DFT results

| Formula | Symmetry | Method | Crystal density [g/cm^3] | Mean nearest-neighbour (NN) spacing [Å] | a [Å] | Length of lattice vector b [Å] | c-axis lattice parameter [Å] |
|---|---|---|---|---|---|---|---|
| Zr3Pd3Al2Ga | Ama2 | r2SCAN meta-GGA | 7.508 | 2.671 | 7.103 | 12.46 | 7.161 |